amorphous InGaZnO4, O atom (of a hydroxyl; neighbours Ga at 1.89 Å (which has 4 O), In at 2.25 Å (6 O); H at 0.987 Å; 0.99 Å from the defect) at interstitial H (charge -1; as a hydroxyl; nearest metals Ga at 2.5 Å, Ga at 2.7 Å, In at 2.8 Å, Ga at 3.2 Å and Zn at 3.2 Å) by HSE06 on r2SCAN geometries (remark: such values missed their lab check; a learned potential made the glass; it may ionize in a larger cell; metals trap two of the electrons, and in HSE06 such forms are almost never as stable as charge +1; includes a lasting rearrangement of the glass) → ¹⁷O quadrupole coupling constant (C_Q) 5.62 MHz, electric field gradient asymmetry parameter 0.78